Calculated properties

Compound & Space group & Functional & Volume [Å³/atom] \\
\hline
intermetallic Rh₂MnAl & P4/mmm & r2SCAN meta-GGA & 13.6 \\
intermetallic TiAg₂In₄ & P4/mmm & HISS & 21.1 \\
tantalum niobium hafnium carbide (TaNb₂HfC₄) & P3m1 & rev-vdW-DF2 & 13.5 \\
ordered Cd₀.₅Hg₀.₅Se & Cm & SevenNet-0+D3(BJ) (machine-learned potential) & 29.3 \\